{"compound": "clean Ru(0001)", "system": "reaction Ru(EtCp)2 → C14H17Ru* + H* (by C-H scission; Ru(EtCp)2 = bis(ethylcyclopentadienyl)ruthenium) at a full inhibitor layer of HCOOH (bound by HCOOH → CHO2* + ½ H2; 7.6 per nm²), lateral cell area 1.57 nm², under 10 Pa of gas", "method": "transition-state theory on optB88-vdW//r²SCAN+rVV10", "remark": "not checked against measurements; from a constrained structure, not a true saddle; the final products' energy is unknown; with estimated vibrations", "log10 of net reaction events per site per second at 150 °C, disregarding competing reactions": -29.2, "log10 of net reaction events per site per second at 250 °C, disregarding competing reactions": -24.0, "log10 of net reaction events per site per second at 350 °C, disregarding competing reactions": -20.3}
{"compound": "a-Si₃N₄ with 4.3 NH₂/nm² and 4.3 NH/nm²", "system": "reaction N-H* + Ti(NMe2)4 → N-Ti(NMe2)3* + HNMe2 (Ti(NMe2)4 = tetrakis(dimethylamido)titanium) at a full inhibitor layer of acetylacetone (enol) (bound by Hacac + NH2* → C5H7O2* + NH3; 3.4 per nm²), less one molecule per cell,, lateral cell area 1.16 nm², under 10 Pa of gas", "method": "transition-state theory on optB88-vdW//r²SCAN+rVV10", "remark": "not checked against measurements; a higher saddle may lie on the way; from a constrained structure, not a true saddle; its edge-sharing tetrahedra may be unusually reactive; one patch of a glass that a learned potential made; the slab has a lower form; with estimated vibrations", "log10 of net reaction events per site per second at 150 °C, disregarding competing reactions": -26.0, "log10 of net reaction events per site per second at 250 °C, disregarding competing reactions": -21.8, "log10 of net reaction events per site per second at 350 °C, disregarding competing reactions": -18.9}